* non-crystalline Ga-Zn oxide of metal composition Ga:Zn = 1:2, O atom (bonded to 1 Ga and 2 Zn; to 1 Ga and 3 Zn without the defect; 1.98 Å from the defect) at interstitial H (charge -1; as a hydroxyl; nearest metals Zn at 2.5 Å, Ga at 2.5 Å, Zn at 2.6 Å, Zn at 2.7 Å and Zn at 3.0 Å): r2SCAN meta-GGA (remark: such values missed their lab check; a learned potential made the glass; metals trap two of the electrons, and in HSE06 such forms are almost never as stable as charge +1; includes a lasting rearrangement of the glass) ¹⁷O quadrupolar coupling constant C_Q 4.55 MHz, EFG tensor asymmetry 0.26
* non-crystalline In-Ga oxide of metal composition In:Ga = 2:1, O atom (bonded to 1 In and 2 Ga at 1.85 to 2.30 Å), pristine structure from quench run 5: HSE06 on r2SCAN geometries (remark: such values missed their lab check; a learned potential made the glass) ¹⁷O quadrupolar coupling constant C_Q 5.23 MHz
* non-crystalline Ga-Zn oxide of metal composition Ga:Zn = 2:1, O atom (bonded to 3 Ga; 3.63 Å from the defect) at interstitial H (charge +1; as a hydroxyl; nearest metals Ga at 2.4 Å, Ga at 2.6 Å, Zn at 2.6 Å, Ga at 2.6 Å and Zn at 3.2 Å): r2SCAN meta-GGA (remark: such values missed their lab check; a learned potential made the glass; the sign means little, as η is near 1) ¹⁷O quadrupolar coupling constant C_Q -4.61 MHz, EFG tensor asymmetry 0.95
* non-crystalline In-Ga oxide of metal composition In:Ga = 3:1, O atom (bonded to 3 In; to 4 In without the defect; 2.00 Å from the defect) at an O vacancy with one H 3.2 Å away (charge -1; as H on metal; the missing O was bonded to 4 In; the metals nearest to the vacant site are In at 1.8 Å, In at 1.8 Å, In at 2.4 Å, In at 3.8 Å and In at 3.8 Å): r2SCAN meta-GGA (remark: such values missed their lab check; a learned potential made the glass; metals trap two of the electrons, and in HSE06 such forms are almost never as stable as charge +1) ¹⁷O quadrupolar coupling constant C_Q 5.85 MHz, EFG tensor asymmetry 0.34
* amorphous InGaZnO4, O atom (bonded to 1 In, 1 Ga and 1 Zn; to 2 In, 1 Ga and 1 Zn without the defect; 2.81 Å from the defect) at an O vacancy (charge +2; the missing O was bonded to 3 In; nearest metals In at 2.1 Å, In at 2.2 Å, In at 2.4 Å, Ga at 3.2 Å and In at 3.3 Å): LAK on r2SCAN geometries (remark: such values missed their lab check; a learned potential made the glass; the sign means little, as η is near 1) ¹⁷O quadrupolar coupling constant C_Q -3.42 MHz
* non-crystalline In-Ga oxide of metal composition In:Ga = 1:5, O atom (bonded to 1 In and 2 Ga at 1.85 to 2.09 Å), pristine structure from quench run 6: r2SCAN meta-GGA (remark: such values missed their lab check; a learned potential made the glass) ¹⁷O quadrupolar coupling constant C_Q 5.92 MHz, EFG tensor asymmetry 0.41
* non-crystalline In-Ga oxide of metal composition In:Ga = 1:1, O atom (bonded to 2 In and 2 Ga; 3.55 Å from the defect) at an O vacancy holding two H (charge 0; as two H on metals; the missing O was bonded to 2 In and 2 Ga; nearest metals Ga at 2.2 Å, Ga at 2.2 Å, In at 2.3 Å, In at 2.8 Å and In at 3.4 Å): r2SCAN meta-GGA (remark: such values missed their lab check; a learned potential made the glass) ¹⁷O quadrupolar coupling constant C_Q -3.22 MHz, EFG tensor asymmetry 0.40
* non-crystalline Ga-Zn oxide of metal composition Ga:Zn = 5:1, O atom (bonded to 3 Ga; 2.92 Å from the defect) at an O vacancy (charge 0; the missing O was bonded to 3 Ga; nearest metals Ga at 1.5 Å, Ga at 1.6 Å, Ga at 2.1 Å, Ga at 3.6 Å and Ga at 3.7 Å): r2SCAN meta-GGA (remark: such values missed their lab check; a learned potential made the glass) ¹⁷O quadrupolar coupling constant C_Q 3.98 MHz, EFG tensor asymmetry 0.71